{"compound": "ZnO", "space_group": "R3m", "method": "DFT (r2SCAN)", "elastic constant C11 [GPa]": 211, "elastic constant C12 [GPa]": 130, "elastic constant C13 [GPa]": 111, "elastic constant C33 [GPa]": 228, "elastic constant C44 [GPa]": 36.7, "elastic constant C14 [GPa]": 7.8}
{"compound": "Zn2ScSbO6", "space_group": "R3", "method": "DFT (r2SCAN)", "elastic constant C11 [GPa]": 326, "elastic constant C12 [GPa]": 151, "elastic constant C13 [GPa]": 123, "elastic constant C33 [GPa]": 270, "elastic constant C44 [GPa]": 80.5, "elastic constant C14 [GPa]": -3.8}
{"compound": "PbZr3O8", "space_group": "I-42m", "method": "DFT (r2SCAN)", "elastic constant C11 [GPa]": 416, "elastic constant C12 [GPa]": 131, "elastic constant C13 [GPa]": 79.8, "elastic constant C33 [GPa]": 263, "elastic constant C44 [GPa]": 19.0, "elastic constant C66 [GPa]": 7.5}
{"compound": "germanium(IV) oxide", "space_group": "C2, monoclinic", "method": "DFT (r2SCAN)", "elastic constant C11 [GPa]": 50.3, "elastic constant C12 [GPa]": 14.1, "elastic constant C13 [GPa]": 16.9, "elastic constant C22 [GPa]": 58.0, "elastic constant C23 [GPa]": 9.2, "elastic constant C33 [GPa]": 74.1}
{"compound": "CsAs4F13", "space_group": "I-4, tetragonal", "method": "DFT (r2SCAN)", "elastic constant C11 [GPa]": 21.4, "elastic constant C12 [GPa]": 9.7, "elastic constant C13 [GPa]": 12.8, "elastic constant C33 [GPa]": 30.6, "elastic constant C44 [GPa]": 8.3, "elastic constant C66 [GPa]": 5.4}
{"compound": "CdZnS2", "space_group": "Cm", "method": "DFT (r2SCAN)", "elastic constant C11 [GPa]": 115, "elastic constant C12 [GPa]": 40.5, "elastic constant C13 [GPa]": 51.8, "elastic constant C22 [GPa]": 106, "elastic constant C23 [GPa]": 55.1, "elastic constant C33 [GPa]": 104}
{"compound": "wurtzite-stannite Cu2CdGeS4", "space_group": "Pmn21", "method": "DFT (r2SCAN)", "elastic constant C44 [GPa]": 24.8, "elastic constant C55 [GPa]": 25.7, "elastic constant C66 [GPa]": 27.2}
{"compound": "diindium trisulfide", "space_group": "P61, hexagonal", "method": "r2SCAN+rVV10 and r2SCAN", "elastic constant C11 [GPa]": 46.5, "elastic constant C12 [GPa]": 23.8, "elastic constant C13 [GPa]": 18.4, "elastic constant C33 [GPa]": 43.2, "elastic constant C44 [GPa]": 17.1}
{"compound": "MgCd2O3", "space_group": "Cc, monoclinic", "method": "DFT (r2SCAN)", "elastic constant C11 [GPa]": 160, "elastic constant C12 [GPa]": 97.4, "elastic constant C13 [GPa]": 80.6, "elastic constant C22 [GPa]": 163, "elastic constant C23 [GPa]": 84.9, "elastic constant C33 [GPa]": 164}
{"compound": "HgBeSe2", "space_group": "Pna21", "method": "DFT (r2SCAN)", "elastic constant C44 [GPa]": 25.3, "elastic constant C55 [GPa]": 23.6, "elastic constant C66 [GPa]": 28.7}
{"compound": "lutetium metaphosphate", "space_group": "Cc, monoclinic", "method": "DFT (r2SCAN)", "elastic constant C44 [GPa]": 35.2, "elastic constant C55 [GPa]": 29.5, "elastic constant C66 [GPa]": 41.6, "elastic constant C15 [GPa]": -18.0, "elastic constant C25 [GPa]": -3.5, "elastic constant C35 [GPa]": -3.5}
{"compound": "BeSeO3·H2O", "space_group": "P212121", "method": "DFT (r2SCAN)", "elastic constant C11 [GPa]": 32.1, "elastic constant C12 [GPa]": 4.7, "elastic constant C13 [GPa]": 27.8, "elastic constant C22 [GPa]": 82.9, "elastic constant C23 [GPa]": 9.7, "elastic constant C33 [GPa]": 70.1}